Relaxed structures from a DFT study of Fe on Ge's site at the 90° Shockley partial in Ge (Fd-3m)

They can include metastable forms and reference structures, such as a clean host or a free molecule. Learned potentials proposed many of the starting structures, and made any amorphous part.

The defect in the dipole's cell (FeGe575, charge +2, net moment 2 μB), relaxed in r2SCAN:
576
Lattice="19.6782 -19.7375 0.0104 21.9969 19.7375 -0.0297 0 0 16.0607" pbc="T T T"
Ge 22.773 -16.019 0.005
Ge 22.682 -13.556 0.005
Ge 24.964 -12.692 0.005
Ge 11.002 -10.305 0.009
Ge 18.009 -10.279 0.005
Ge 24.944 -10.246 0.007
Ge 20.335 -9.456 0.005
Ge 20.379 -6.989 0.011
Ge 27.275 -6.988 0.008
Ge 15.732 -6.165 0.002
Ge 22.705 -6.161 0.009
Ge 29.581 -6.201 0.03
Ge 8.619 -6.143 0.004
Ge 15.842 -3.693 0.007
Ge 22.827 -3.697 0.017
Ge 3.833 -2.877 0.009
Ge 18.216 -2.884 0.009
Ge 25.159 -2.867 0.014
Ge 18.536 -0.429 0.019
Ge 25.453 -0.414 0.005
Ge 1.112 0.412 0.004
Ge 20.872 0.413 0.005
Ge 28.148 2.85 0.02
Ge 7.666 2.92 -0.007
Ge 21.157 2.869 0.013
Ge 14.358 3.017 0.02
Ge 23.499 3.702 0.016
Ge 16.662 3.757 0.009
Ge 30.624 6.107 0.028
Ge 16.724 6.196 0.008
Ge 23.614 6.166 0.009
Ge 32.977 6.923 -0.018
Ge 19.031 6.998 0.003
Ge 25.952 6.981 0.013
Ge 19.055 9.448 -0.002
Ge 12.156 9.463 -0.013
Ge 25.986 9.45 -0.001
Ge 14.456 10.257 0.009
Ge 21.358 10.277 -0.009
Ge 28.319 10.263 0.005
Ge 14.432 12.695 0.032
Ge 21.322 12.738 -0.02
Ge 28.296 12.742 -0.012
Ge 23.627 13.563 -0.02
Ge 29.64 -3.76 0.062
Ge 31.941 -3.006 0.129
Ge 3.481 -0.412 0.067
Ge 7.947 0.45 0.067
Ge 30.552 3.612 0.063
Ge 13.931 0.638 0.281
Ge 32.357 -0.64 0.666
Ge 11.606 0.646 1.308
Ge 34.715 -0.622 1.663
Ge 11.039 3 1.843
Ge 12.203 -6.087 1.941
Ge 12.241 -3.58 1.875
Ge 39.299 0.405 1.908
Ge 8.711 7.068 1.94
Ge 17.007 -16.863 1.99
Ge 19.311 -16.025 2.003
Ge 19.212 -13.563 2.007
Ge 26.115 -13.523 1.998
Ge 14.487 -12.805 2.007
Ge 21.519 -12.738 2.009
Ge 14.494 -10.306 2.003
Ge 21.493 -10.275 2.011
Ge 28.374 -10.246 1.987
Ge 16.833 -9.47 2.015
Ge 30.69 -9.497 2.007
Ge 9.839 -9.438 2.02
Ge 23.798 -9.44 2.014
Ge 30.688 -7.079 2.019
Ge 16.877 -6.987 2.022
Ge 23.835 -6.984 2.02
Ge 9.848 -6.928 2.007
Ge 19.223 -6.173 2.02
Ge 26.145 -6.166 2.014
Ge 5.038 -3.686 2.023
Ge 19.34 -3.703 2.03
Ge 26.245 -3.711 2.028
Ge 35.214 -3.006 1.972
Ge 21.69 -2.876 2.023
Ge 7.361 -2.826 2.036
Ge 14.686 -2.82 1.992
Ge 21.954 -0.416 2.03
Ge 28.753 -0.436 2.044
Ge 24.306 0.42 2.009
Ge 4.253 2.89 2.005
Ge 17.723 2.874 2.022
Ge 24.638 2.873 2.03
Ge 34.138 3.516 1.98
Ge 20.043 3.696 2.023
Ge 27.017 3.677 2.043
Ge 6.502 3.77 1.976
Ge 13.27 3.895 2
Ge 34.141 6.041 1.982
Ge 20.152 6.157 2.013
Ge 27.115 6.151 2.024
Ge 13.296 6.302 2.013
Ge 15.608 7.03 2.01
Ge 22.47 6.99 2.014
Ge 29.504 9.439 2.017
Ge 15.613 9.461 2.014
Ge 22.507 9.455 2.004
Ge 17.912 10.266 2.005
Ge 24.827 10.281 2.004
Ge 17.875 12.71 1.996
Ge 24.802 12.75 1.993
Ge 20.158 13.555 1.984
Ge 27.123 13.58 1.996
Ge 20.054 16.012 1.966
Ge 22.333 16.849 1.971
Ge 21.97 19.31 1.954
Ge 32.978 -6.289 2.085
Ge 32.965 -3.868 2.139
Ge 28.553 -2.905 2.061
Ge 15.185 -0.387 2.093
Ge 4.661 0.436 2.072
Ge 17.503 0.414 2.052
Ge 31.675 2.75 2.107
Ge 29.475 6.94 2.051
Ge 7.077 -0.355 2.189
Ge 31.05 0.342 2.445
Ge 11.746 -0.358 3.612
Ge 35.75 0.35 3.756
Ge 11.137 -2.767 3.91
Ge 38.16 -0.44 3.89
Ge 9.883 3.853 3.863
Ge 9.866 6.278 3.925
Ge 20.489 -16.851 4.011
Ge 22.775 -16.014 4.02
Ge 15.712 -13.587 4.008
Ge 22.675 -13.559 4.017
Ge 18.034 -12.755 4.014
Ge 24.966 -12.73 4.015
Ge 11.005 -10.306 4.022
Ge 18.014 -10.284 4.018
Ge 24.932 -10.282 4.018
Ge 20.336 -9.462 4.019
Ge 27.227 -9.465 4.003
Ge 13.333 -9.433 4.003
Ge 20.378 -6.996 4.024
Ge 27.235 -7.036 4.02
Ge 13.355 -6.927 3.984
Ge 29.545 -6.304 4.019
Ge 22.698 -6.166 4.025
Ge 8.688 -6.055 4.026
Ge 15.718 -6.135 4.028
Ge 29.571 -3.897 4.042
Ge 36.334 -3.765 4.005
Ge 15.799 -3.652 4.041
Ge 22.812 -3.705 4.032
Ge 8.675 -3.533 4.019
Ge 3.806 -2.883 4.016
Ge 18.195 -2.868 4.041
Ge 25.132 -2.882 4.032
Ge 3.454 -0.419 4.013
Ge 25.348 -0.422 4.04
Ge 1.118 0.42 3.971
Ge 27.656 0.385 4.033
Ge 35.468 2.819 3.954
Ge 14.292 2.907 3.987
Ge 21.163 2.87 4.036
Ge 7.614 3.02 4.011
Ge 16.606 3.702 4.022
Ge 23.505 3.702 4.037
Ge 37.791 3.68 3.967
Ge 16.702 6.157 4.018
Ge 23.622 6.171 4.025
Ge 32.991 6.922 4.003
Ge 19.013 6.97 4.017
Ge 25.961 6.993 4.026
Ge 12.157 7.067 4.018
Ge 19.047 9.424 4.007
Ge 12.154 9.486 4.025
Ge 26.004 9.471 4.013
Ge 14.471 10.234 4.031
Ge 21.347 10.267 4.008
Ge 28.343 10.3 4.018
Ge 21.315 12.73 3.992
Ge 28.343 12.797 4.003
Ge 16.726 13.523 4.002
Ge 23.617 13.556 3.994
Ge 23.508 16.018 3.979
Ge 18.904 16.847 3.97
Ge 18.507 -0.413 4.11
Ge 14.041 0.443 4.073
Ge 20.874 0.412 4.074
Ge 28.154 2.821 4.068
Ge 30.596 3.58 4.147
Ge 30.637 6.084 4.08
Ge 14.459 12.655 4.055
Ge 31.804 -3.008 4.155
Ge 8.042 0.631 4.293
Ge 31.223 -0.664 4.715
Ge 10.354 0.637 5.339
Ge 28.937 -0.641 5.824
Ge 34.907 -0.452 5.884
Ge 39.345 0.409 5.897
Ge 10.916 2.98 5.872
Ge 17 -16.864 6.01
Ge 19.306 -16.031 6.021
Ge 19.21 -13.567 6.026
Ge 26.112 -13.508 6.039
Ge 14.545 -12.745 6.018
Ge 21.516 -12.744 6.028
Ge 14.524 -10.265 6.009
Ge 21.486 -10.282 6.031
Ge 28.381 -10.256 6.006
Ge 23.79 -9.457 6.025
Ge 30.684 -9.461 6.038
Ge 9.84 -9.445 6.032
Ge 16.857 -9.449 6.024
Ge 16.895 -6.977 6.026
Ge 23.82 -7.005 6.035
Ge 30.684 -7.04 6.048
Ge 9.848 -6.938 6.03
Ge 19.237 -6.168 6.032
Ge 26.125 -6.201 6.028
Ge 12.197 -6.093 6.008
Ge 26.195 -3.763 6.044
Ge 5.018 -3.701 6.017
Ge 19.357 -3.704 6.04
Ge 12.228 -3.59 5.986
Ge 28.497 -3.022 6.032
Ge 21.705 -2.874 6.045
Ge 35.18 -2.924 5.992
Ge 7.323 -2.818 6.013
Ge 4.253 2.902 6.02
Ge 17.705 2.87 6.039
Ge 13.227 3.74 6.003
Ge 20.035 3.688 6.037
Ge 34.304 3.662 6.005
Ge 6.509 3.792 6.039
Ge 34.223 6.139 6.004
Ge 13.263 6.187 6.013
Ge 20.147 6.152 6.029
Ge 27.113 6.158 6.039
Ge 8.725 7.047 5.959
Ge 15.576 6.973 6.025
Ge 22.467 6.984 6.028
Ge 15.604 9.411 6.03
Ge 29.501 9.449 6.032
Ge 22.504 9.45 6.017
Ge 17.903 10.238 6.009
Ge 24.824 10.274 6.018
Ge 17.881 12.685 5.991
Ge 24.794 12.742 6.003
Ge 20.16 13.552 5.996
Ge 27.112 13.57 6.005
Ge 20.068 16.014 5.979
Ge 22.349 16.853 5.987
Ge 22.029 19.32 5.954
Ge 32.989 -6.279 6.062
Ge 32.967 -3.858 6.1
Ge 14.643 -2.819 6.074
Ge 6.792 -0.381 6.12
Ge 22.009 -0.419 6.073
Ge 4.482 0.431 6.052
Ge 17.332 0.422 6.119
Ge 24.347 0.42 6.08
Ge 31.982 2.799 6.125
Ge 24.642 2.877 6.051
Ge 27.012 3.686 6.056
Ge 29.468 6.956 6.061
Ge 14.903 -0.35 6.215
Ge 32.637 0.388 6.358
Ge 10.222 -0.39 7.619
Ge 10.858 -2.802 7.916
Ge 38.345 -0.438 7.939
Ge 36.049 0.383 7.86
Ge 9.883 3.841 7.913
Ge 20.484 -16.852 8.034
Ge 22.772 -16.019 8.038
Ge 15.725 -13.566 8.032
Ge 22.682 -13.556 8.037
Ge 18.043 -12.738 8.037
Ge 24.965 -12.692 8.037
Ge 11.009 -10.297 8.041
Ge 18.019 -10.268 8.038
Ge 24.944 -10.245 8.038
Ge 13.345 -9.456 8.02
Ge 20.342 -9.449 8.039
Ge 27.247 -9.428 8.014
Ge 13.382 -6.967 8
Ge 20.384 -6.982 8.047
Ge 27.277 -6.985 8.036
Ge 15.738 -6.16 8.036
Ge 22.71 -6.157 8.046
Ge 8.618 -6.142 8.034
Ge 36.347 -3.808 7.963
Ge 8.532 -3.664 8.024
Ge 15.847 -3.689 8.043
Ge 3.834 -2.873 8.041
Ge 18.223 -2.88 8.048
Ge 25.588 -0.426 8.022
Ge 28.032 0.339 7.964
Ge 1.112 0.415 8.042
Ge 28.226 2.813 8.019
Ge 35.512 2.817 8.013
Ge 7.663 2.921 8.023
Ge 37.814 3.703 8.007
Ge 16.658 3.758 8.041
Ge 16.723 6.196 8.039
Ge 23.614 6.165 8.041
Ge 9.858 6.265 7.97
Ge 32.998 6.934 8.012
Ge 12.158 7.04 8.014
Ge 19.028 6.998 8.031
Ge 25.952 6.978 8.043
Ge 19.055 9.447 8.023
Ge 12.156 9.466 8.022
Ge 25.986 9.45 8.03
Ge 14.469 10.229 8.034
Ge 21.356 10.28 8.021
Ge 28.317 10.269 8.033
Ge 14.457 12.656 8.043
Ge 21.323 12.74 8.008
Ge 28.294 12.747 8.018
Ge 16.738 13.493 7.987
Ge 23.627 13.568 8.011
Ge 23.526 16.031 8.001
Ge 18.912 16.831 7.98
Ge 29.585 -6.186 8.052
Ge 22.832 -3.692 8.058
Ge 29.637 -3.741 8.07
Ge 31.954 -3.001 8.138
Ge 25.166 -2.867 8.055
Ge 3.481 -0.409 8.102
Ge 18.549 -0.426 8.066
Ge 20.893 0.411 8.066
Ge 7.94 0.45 8.097
Ge 21.161 2.868 8.05
Ge 14.355 3.016 8.052
Ge 30.639 3.56 8.087
Ge 23.504 3.699 8.053
Ge 30.658 6.074 8.051
Ge 13.925 0.637 8.312
Ge 32.493 -0.641 8.595
Ge 11.6 0.646 9.337
Ge 34.791 -0.667 9.655
Ge 12.239 -3.579 9.907
Ge 11.036 2.999 9.874
Ge 17.017 -16.86 10.04
Ge 19.318 -16.02 10.046
Ge 19.218 -13.558 10.044
Ge 26.117 -13.519 10.031
Ge 14.497 -12.797 10.04
Ge 21.525 -12.731 10.044
Ge 14.501 -10.299 10.037
Ge 21.501 -10.268 10.045
Ge 28.376 -10.238 10.02
Ge 16.839 -9.464 10.048
Ge 30.687 -9.48 10.041
Ge 9.841 -9.437 10.049
Ge 23.807 -9.431 10.047
Ge 9.848 -6.926 10.038
Ge 26.163 -6.151 10.047
Ge 12.202 -6.085 9.972
Ge 35.246 -3.049 9.981
Ge 14.684 -2.819 10.024
Ge 24.438 0.404 10.048
Ge 39.342 0.411 9.988
Ge 4.254 2.892 10.039
Ge 24.673 2.866 10.048
Ge 34.164 3.529 10.015
Ge 27.056 3.65 10.041
Ge 6.502 3.773 10.009
Ge 13.267 3.894 10.031
Ge 27.13 6.133 10.038
Ge 34.157 6.052 10.013
Ge 20.15 6.161 10.043
Ge 13.296 6.301 10.044
Ge 15.608 7.027 10.045
Ge 22.468 6.993 10.043
Ge 8.711 7.073 9.973
Ge 29.507 9.438 10.035
Ge 15.615 9.456 10.049
Ge 22.505 9.458 10.034
Ge 17.912 10.263 10.028
Ge 24.825 10.282 10.032
Ge 17.877 12.706 10.011
Ge 24.801 12.751 10.023
Ge 20.161 13.55 10.015
Ge 27.121 13.583 10.027
Ge 20.058 16.005 9.994
Ge 22.337 16.848 10.006
Ge 21.998 19.311 10.015
Ge 30.689 -7.053 10.051
Ge 16.883 -6.982 10.056
Ge 23.851 -6.974 10.053
Ge 32.999 -6.336 10.081
Ge 19.23 -6.167 10.055
Ge 33.002 -3.928 10.113
Ge 5.036 -3.684 10.056
Ge 19.353 -3.696 10.069
Ge 26.278 -3.695 10.064
Ge 21.709 -2.869 10.066
Ge 28.592 -2.88 10.09
Ge 7.359 -2.825 10.068
Ge 15.181 -0.386 10.124
Ge 22.037 -0.415 10.069
Ge 28.988 -0.439 10.105
Ge 4.659 0.437 10.109
Ge 17.496 0.418 10.084
Ge 17.721 2.877 10.055
Ge 20.041 3.7 10.053
Ge 29.485 6.937 10.055
Ge 7.075 -0.354 10.222
Ge 31.745 2.699 10.15
Ge 31.347 0.22 10.538
Ge 11.742 -0.358 11.64
Ge 35.685 0.299 11.795
Ge 11.134 -2.767 11.941
Ge 38.134 -0.461 11.93
Ge 9.883 3.854 11.894
Ge 20.499 -16.846 12.05
Ge 15.699 -13.603 12.044
Ge 18.025 -12.762 12.049
Ge 24.978 -12.71 12.048
Ge 13.332 -9.434 12.034
Ge 27.253 -9.423 12.035
Ge 13.355 -6.928 12.015
Ge 36.351 -3.813 12.018
Ge 8.674 -3.533 12.049
Ge 1.133 0.424 12.026
Ge 35.435 2.778 11.999
Ge 14.291 2.906 12.016
Ge 7.614 3.02 12.042
Ge 23.517 3.699 12.049
Ge 37.765 3.658 12.01
Ge 23.626 6.169 12.046
Ge 9.866 6.279 11.956
Ge 32.988 6.924 12.027
Ge 19.011 6.976 12.047
Ge 25.968 6.985 12.04
Ge 12.156 7.069 12.047
Ge 19.043 9.431 12.038
Ge 26.006 9.465 12.035
Ge 21.346 10.266 12.039
Ge 28.343 10.297 12.039
Ge 21.312 12.728 12.027
Ge 28.343 12.795 12.029
Ge 16.731 13.49 12.026
Ge 23.615 13.553 12.027
Ge 23.505 16.014 12.015
Ge 18.906 16.831 11.999
Ge 22.783 -16.005 12.056
Ge 22.686 -13.546 12.051
Ge 11.006 -10.304 12.052
Ge 18.013 -10.289 12.051
Ge 24.955 -10.254 12.05
Ge 20.339 -9.46 12.051
Ge 20.389 -6.992 12.057
Ge 27.286 -6.977 12.053
Ge 22.715 -6.155 12.059
Ge 29.598 -6.197 12.058
Ge 8.687 -6.056 12.056
Ge 15.717 -6.135 12.058
Ge 15.798 -3.651 12.071
Ge 22.847 -3.693 12.07
Ge 29.697 -3.75 12.079
Ge 3.804 -2.885 12.052
Ge 18.194 -2.866 12.07
Ge 25.182 -2.86 12.073
Ge 31.967 -2.897 12.072
Ge 3.463 -0.42 12.057
Ge 18.513 -0.411 12.129
Ge 25.519 -0.411 12.1
Ge 14.035 0.443 12.101
Ge 20.887 0.413 12.082
Ge 27.901 0.389 12.124
Ge 28.182 2.846 12.088
Ge 21.171 2.872 12.057
Ge 30.586 3.61 12.13
Ge 16.604 3.705 12.054
Ge 30.637 6.104 12.084
Ge 16.7 6.161 12.053
Ge 12.152 9.49 12.053
Ge 14.468 10.235 12.065
Ge 14.451 12.659 12.087
Ge 8.044 0.631 12.325
Fe 32.649 -0.601 12.479
Ge 10.356 0.638 13.37
Ge 34.686 -0.603 13.865
Ge 39.309 0.397 13.932
Ge 10.918 2.981 13.902
Ge 16.993 -16.873 14.041
Ge 14.5 -12.79 14.048
Ge 14.502 -10.296 14.039
Ge 28.383 -10.251 14.036
Ge 12.195 -6.094 14.038
Ge 5.02 -3.706 14.049
Ge 12.226 -3.59 14.015
Ge 35.23 -2.997 14.023
Ge 7.324 -2.82 14.044
Ge 34.183 3.56 14.031
Ge 13.229 3.74 14.032
Ge 34.164 6.07 14.032
Ge 13.264 6.187 14.041
Ge 8.727 7.051 13.989
Ge 22.506 9.448 14.046
Ge 17.901 10.237 14.046
Ge 24.826 10.268 14.044
Ge 17.874 12.681 14.033
Ge 24.796 12.737 14.033
Ge 20.154 13.547 14.031
Ge 27.114 13.563 14.035
Ge 20.056 16.009 14.018
Ge 22.338 16.848 14.021
Ge 22.009 19.315 13.991
Ge 19.301 -16.033 14.053
Ge 19.21 -13.567 14.057
Ge 26.115 -13.505 14.069
Ge 21.519 -12.737 14.058
Ge 21.498 -10.271 14.06
Ge 16.84 -9.469 14.053
Ge 30.683 -9.456 14.064
Ge 9.837 -9.445 14.061
Ge 23.807 -9.433 14.055
Ge 16.886 -6.991 14.054
Ge 23.854 -6.973 14.065
Ge 30.682 -7.03 14.078
Ge 9.847 -6.939 14.06
Ge 32.972 -6.254 14.088
Ge 19.231 -6.176 14.059
Ge 26.17 -6.144 14.061
Ge 32.972 -3.819 14.115
Ge 19.355 -3.709 14.064
Ge 26.294 -3.687 14.078
Ge 21.705 -2.874 14.067
Ge 28.629 -2.888 14.092
Ge 14.639 -2.819 14.101
Ge 29.116 -0.461 14.128
Ge 22.008 -0.419 14.077
Ge 4.495 0.433 14.088
Ge 17.327 0.423 14.136
Ge 24.345 0.425 14.067
Ge 31.785 2.756 14.147
Ge 4.26 2.903 14.052
Ge 17.707 2.87 14.065
Ge 24.639 2.881 14.07
Ge 20.038 3.691 14.059
Ge 27.004 3.698 14.072
Ge 6.514 3.795 14.07
Ge 20.148 6.156 14.056
Ge 27.108 6.166 14.063
Ge 15.574 6.982 14.06
Ge 22.471 6.982 14.053
Ge 29.462 6.963 14.078
Ge 15.597 9.424 14.07
Ge 29.498 9.453 14.055
Ge 6.799 -0.382 14.154
Ge 14.9 -0.35 14.239
Ge 31.641 0.257 14.458
Ge 10.228 -0.39 15.651
Ge 35.862 0.348 15.819
Ge 10.859 -2.803 15.946
Ge 38.221 -0.447 15.933
Ge 9.886 3.842 15.943
Ge 13.337 -9.464 16.049
Ge 27.246 -9.43 16.044
Ge 13.378 -6.973 16.028
Ge 36.338 -3.824 16.033
Ge 27.821 0.396 16.035
Ge 35.455 2.797 16.019
Ge 37.776 3.68 16.025
Ge 9.86 6.265 15.999
Ge 12.16 7.038 16.041
Ge 16.73 13.484 16.038
Ge 23.524 16.027 16.031
Ge 18.893 16.832 16.018
Ge 20.487 -16.855 16.06
Ge 15.703 -13.586 16.057
Ge 18.026 -12.751 16.063
Ge 8.534 -3.666 16.054
